Rh3Pt4As8P6 (P2/m), (170) slab / r2SCAN meta-GGA / adsorption energy of H by r2SCAN -0.61 eV